bare TiO2(110) in the rutile structure, ordered monolayer of the alcohol C4H10O (R-OH → RO* + H*, R = butyl, H* on a surface anion), 2.61 molecules/nm², 1 per cell by rev-vdW-DF2 (remark: not checked against measurements; sensitive to the slab's thickness) => SAM formation energy per molecule vs the unfunctionalized surface and gas-phase precursor (negative if exothermic) -1.45 eV, area-normalized reaction energy with respect to the uncoated substrate and the vapor (negative values favorable) -3.8 eV/nm²